Relaxed structures from a DFT study of the gas-phase oxidative addition MoCp2 + GeH4 → MoH(GeH3)Cp2

They can include metastable forms and fragments. Learned potentials proposed many of the starting structures.

A free molecule (10 C, 1 Ge, 14 H and 1 Mo atoms, singlet), relaxed in ωB97X-D3(BJ):
26
pbc="F F F"
Mo -0.146 -0.101 0.098
C 0.819 -0.422 2.088
H 1.266 -1.371 2.374
C 1.511 0.67 1.47
H 2.562 0.704 1.191
C 0.581 1.732 1.333
H 0.804 2.724 0.944
C -0.679 1.295 1.837
H -1.589 1.891 1.855
C -0.543 -0.041 2.316
H -1.312 -0.628 2.814
C -0.917 -2.155 -0.423
H -1.674 -2.685 0.149
C -1.144 -1.329 -1.563
H -2.115 -1.07 -1.981
C 0.114 -0.894 -2.074
H 0.265 -0.292 -2.967
C 1.139 -1.425 -1.25
H 2.209 -1.285 -1.394
C 0.503 -2.213 -0.237
H 1.017 -2.793 0.526
Ge -0.222 1.927 -1.456
H -1.082 1.724 -2.733
H 1.168 2.381 -1.996
H -0.82 3.204 -0.805
H -1.714 0.453 -0.116

The reactants' complex (10 C, 1 Ge, 14 H and 1 Mo atoms, triplet), relaxed in ωB97X-D3(BJ):
26
pbc="F F F"
Mo 0.322 0.033 0.686
C -0.099 2.168 -0.185
H -0.946 2.391 -0.833
C -0.107 2.211 1.239
H -0.946 2.516 1.863
C 1.195 1.819 1.701
H 1.534 1.815 2.736
C 1.998 1.531 0.542
H 3.051 1.25 0.542
C 1.187 1.75 -0.615
H 1.499 1.615 -1.65
C 1.125 -2.054 0.921
H 2.186 -2.295 0.879
C 0.204 -2.117 -0.174
H 0.451 -2.365 -1.206
C -1.091 -1.804 0.317
H -2.002 -1.75 -0.279
C -0.993 -1.54 1.711
H -1.823 -1.287 2.371
C 0.38 -1.696 2.099
H 0.772 -1.628 3.113
Ge -1.576 -0.111 -3.149
H -0.229 0.615 -3.231
H -2.41 0.456 -1.994
H -2.337 0.091 -4.469
H -1.347 -1.612 -2.933
